Computed values

compound; case; method; remark; result
one Ta atom dissolved in the fluorosilicate dielectric (SiOF) with 7% F; charge state q = +1, arithmetic mean over cells; DFT (r2SCAN); the glass is a bond-switching model; "Bader charge on the tantalum (Ta) atom before migration 2.50 e; total spin moment at the initial state (IS) of the hop 0.0 μ_B; NN distance of Ta (initial state, IS, of the migration path) 1.85 Å; distortion energy of the amorphous matrix in the initial state of migration 15.21 eV"
SiF4/GaN(0001) with NH2 and NH3 on the top-layer Ga atoms in a 3:1 ratio; not dissociated, surface concentration 0.95E14 cm-2; r2SCAN+rVV10; the slab has an unscreened polarization field; "E_def(surface) 0.02 eV; adsorbate strain energy (distortion/interaction analysis) 0.02 eV; interaction energy of adsorbate and substrate frozen in their adsorbed geometries -0.39 eV; nonlocal correlation contribution to the adsorption energy (dispersion) -0.18 eV; ZPE change on adsorption 0.01 eV; harmonic wavenumber of the highest-frequency adsorbate mode 1018 1/cm"